Calculated properties

HSE06 hybrid DFT predicts that Hg1 S3 Se1 Sn1 Zn1 (space group P1) (remark: doubtful: it includes the strain energy of another functional's geometry) has a mixing energy relative to HgZnSnS₄ and HgZnSnSe₄ in the I-4 structure of 0.877 meV atom⁻¹.